1. Sc3GaTe6 (space group Cmc21), Sc vacancy, site 8b at 0.18 0.4 0.11: r²SCAN+rVV10 with HSE06 band edges emission bandwidth at 300 K for hole capture by a center of charge -2 0.24 eV
2. TaRhSr₄O₈ (space group Cmmm), lanthanum replacing strontium, site 4i at 0 0.35 0: r²SCAN with HSE06 band edges emission bandwidth at 300 K for hole capture by a center of charge 0 0.70 eV
3. TiHf₃O₈ (space group P-1), aluminum replacing titanium: r²SCAN with HSE06 band edges PL band width W(300 K) for electron capture by the 0 state 0.65 eV
4. Na2HfSi2O7 (space group P-1), Al on Si's site, site 2i at 0.27 0.85 0.85: r²SCAN with HSE06 band edges PL band width W(300 K) for electron capture by the 0 state 0.82 eV
5. AuCl (space group I41/amd), S on Cl's site: r²SCAN+rVV10 with HSE06 band edges PL band width W(300 K) for electron capture by the 0 state 0.19 eV
6. tetragonal barium titanate (space group P4mm), nickel replacing barium: r²SCAN with HSE06 band edges (remark: further charges may be stable; By its imaginary polar vibration the perfect crystal would distort at 0 K, and these numbers are for the undistorted form) PL band width W(300 K) for electron capture by the +1 state 0.59 eV
7. Be2PN3 (space group Cmc21), interstitial N: r²SCAN with HSE06 band edges PL band width W(300 K) for electron capture by the 0 state 0.79 eV
8. lanthanum metaborate (space group C2/c), beryllium replacing boron, site 4e at 0 0.78 0.25: r²SCAN with HSE06 band edges (remark: further charges may be stable) PL band width W(300 K) for electron capture by the 0 state 0.85 eV
9. Cd₃HgSe₄ (space group P-43m), selenium interstitial: r²SCAN+rVV10 with HSE06 band edges PL band width W(300 K) for electron capture by the +1 state 0.28 eV
10. anticotunnite lithium oxide, nitrogen replacing oxygen: r²SCAN with HSE06 band edges PL band width W(300 K) for electron capture by the 0 state 0.76 eV
11. β-strontium orthosilicate (space group P2₁/c), carbon replacing oxygen, site 4e at 0.35 0.23 0.82: r²SCAN with HSE06 band edges (remark: further charges may be stable) emission bandwidth at 300 K for hole capture by a center of charge -1 0.66 eV
12. Cd₄Te₃Se (space group Pmm2), fluorine replacing selenium: r²SCAN+rVV10 with HSE06 band edges emission bandwidth at 300 K for hole capture by a center of charge -1 0.33 eV
13. In₂CuAgS₄ (space group I-42m), nitrogen replacing sulfur: r²SCAN with HSE06 band edges (remark: further charges may be stable) PL band width W(300 K) for electron capture by the 0 state 0.23 eV
14. orthorhombic zirconium tungsten phosphate, fluorine replacing oxygen, site 8d at 0.03 0.17 0.42: r²SCAN with HSE06 band edges (remark: further charges may be stable) emission bandwidth at 300 K for hole capture by a center of charge 0 0.80 eV
15. Zn₇MgSe₈ (space group F-43m), tantalum replacing magnesium: DD-RSH-CAM PL band width W(300 K) for electron capture by the +2 state 0.31 eV
16. SnAlSbO₆ (space group P-31c), manganese replacing tin: r²SCAN with HSE06 band edges (remark: further charges may be stable) emission bandwidth at 300 K for hole capture by a center of charge -1 0.65 eV
17. SnCa₆O₈ (space group Fm-3m), oxygen interstitial: r²SCAN with HSE06 band edges emission bandwidth at 300 K for hole capture by a center of charge -1 0.86 eV
18. GaZn₃AgS₅ (space group P1), fluorine replacing sulfur, site 1a at 0.1 0.13 0.4: r²SCAN with HSE06 band edges emission bandwidth at 300 K for hole capture by a center of charge -1 0.44 eV
19. Na2CaZrSi2O7F2 (space group P21/c), N on O's site, site 4e at 0.13 0.65 0.84: r²SCAN with HSE06 band edges PL band width W(300 K) for electron capture by the 0 state 0.87 eV
20. TiSn2O4 (space group P42/mbc), F on O's site, site 8h at 0.1 0.62 0: r²SCAN with HSE06 band edges emission bandwidth at 300 K for hole capture by a center of charge 0 0.49 eV
21. In₂Ag₂Se₃S (space group C2), chromium replacing indium: r²SCAN+rVV10 with HSE06 band edges PL band width W(300 K) for electron capture by the +1 state 0.28 eV
22. zircon-type scandium vanadate (space group I4₁/amd), oxygen interstitial: r²SCAN with HSE06 band edges emission bandwidth at 300 K for hole capture by a center of charge -2 0.67 eV
23. calcium titanate-type magnesium aluminate, oxygen interstitial: r²SCAN with HSE06 band edges (remark: further charges may be stable) emission bandwidth at 300 K for hole capture by a center of charge -1 1.05 eV
24. ScAlN2 (space group Pmc21), interstitial Al: r²SCAN with HSE06 band edges (remark: further charges may be stable) emission bandwidth at 300 K for hole capture by a center of charge +2 0.53 eV